Simulation summary

| compound | space group | case | theory | K0 [GPa] | expt. |
|---|---|---|---|---|---|
| Ba3PbO | Pm-3m | on the lattice of Sr3PbO | CHGNet 0.3.0 (machine-learned potential) | 68 | - |
| InScYN3 | P3m1 | - | MACE-MPA-0 (machine-learned potential) | 159 | - |
| MnFe2CoPd8 | Pmm2 | - | MACE-MPA-0 (machine-learned potential) | 163 | - |
| MoTiGe | P-62m | - | PET-OMat-S (machine-learned potential) | 169 | - |
| GaSnTe2 | P4/mmm | - | DFT-PBEsol | 49 | - |
| HgMgSeTe | Pmm2 | - | PBEsol+D3 | 47 | - |
| Bi4AsO4I | C2/m | - | SevenNet-0 (machine-learned potential) | 41 | - |
| molybdenum | Im-3m | - | DFT-PBE | 259 | bulk modulus 264 GPa (bcc) |
| PbAs2O6 | P-31m | - | DFT-PBEsol | 124 | - |
| AlInPSb | P3m1 | - | PET-OMat-S (machine-learned potential) | 50 | - |
| bronze-phase titanium(IV) oxide | - | - | Buckingham (force field) | 184 | TiO2 (phase not stated): bulk modulus 214 GPa |
| AlTiCN | P4/mmm | - | PET-OMat-S (machine-learned potential) | 244 | - |